First-principles data

| Crystal | Space group | Theory | Heat of formation [eV atom⁻¹] |
|---|---|---|---|
| KNa2IrO4 | I-4 | r2SCAN meta-GGA | -1.34 |
| SrCu3O4 | P4/mmm | r2SCAN meta-GGA | -1.32 |